Simulation summary

HSE run on Pb2Sn2SeTe3 [Cm, No. 8] finished: median of the optical transition energies = 2.063 eV
CAM-B3LYP run on wolframite-type ScTaO4 [P2/c] finished: median of the optical transition energies = 13.21 eV